{"compound": "Pd6AuZn2", "space_group": "Fmmm", "system": "(010) surface plane, 10.9 Å slab", "method": "HSEsol", "remark": "doubtful: it includes the strain energy of another functional's geometry", "surface energy σ [J m⁻²]": 1.69}
{"compound": "YPd5Si", "space_group": "P4/mmm", "method": "optB88-vdW", "DOS near E_F (about ±0.4 eV) [states/eV per atom]": 0.174}
{"compound": "Ni3Cu4", "space_group": "C2/m", "method": "MEAM (force field)", "bulk elastic modulus [GPa]": 162}
{"compound": "WMo3N2", "space_group": "P-4m2", "system": "neutral Mo-site vacancy (site 3 of 3), 24-atom supercell, referenced to the pure elements", "method": "mBEEF", "remark": "doubtful: it includes the strain energy of another functional's geometry", "defect formation enthalpy ΔH_f [eV]": 0.85}
{"compound": "BiGaO2S", "space_group": "P4mm", "method": "DD-PBE0", "calculated width of the largest electronic gap close to E_F [eV]": 2.320, "calculated occupied-unoccupied gap [eV]": 2.320}
{"compound": "TiO2-II", "system": "substitutional Mn on the Ti site, sublattice concentration 1/8", "method": "mBEEF", "total spin moment per cell [μB]": 3, "maximum local spin moment [μB]": 2.784}
{"compound": "VMnCoSi", "space_group": "F-43m", "method": "PET-OMat-S (machine-learned potential)", "aggregate compressional wave velocity V_P [km s⁻¹]": 6.679, "v_t (polycrystal) [km s⁻¹]": 3.244, "θ_D from the mean sound velocity [K]": 484.0}
{"compound": "ZnSe", "space_group": "R3m", "system": "(11-20) surface, 9.9 Å film", "method": "HSEsol", "calculated bandgap energy [eV]": 2.83, "expt.": "bulk ZnSe (F-43m): band gap 2.8 eV (0 K)"}
{"compound": "Li2TaVS4", "space_group": "Amm2", "method": "MS0", "remark": "doubtful: the gap is so narrow that the bands may be crossed or inverted", "calculated bandgap energy [eV]": 0.11}
{"compound": "Ni2Ge", "space_group": "P6_3/mmc", "system": "substitutional Pd on the Ni site (11-fold site), sublattice concentration 1/24", "method": "HSE06", "DOS near E_F (about ±0.4 eV) [states/eV per atom]": 0.396}
{"compound": "MoNiB2", "space_group": "P21/m", "method": "r2SCAN", "a-axis lattice constant [Å]": 3.688, "b [Å]": 3.034, "lattice parameter c [Å]": 6.609}
{"compound": "AsSeCl", "space_group": "P2_1/m", "method": "r2SCAN+D3(BJ)", "reciprocal of the direction-averaged inverse hole effective mass [m_e]": 1.149}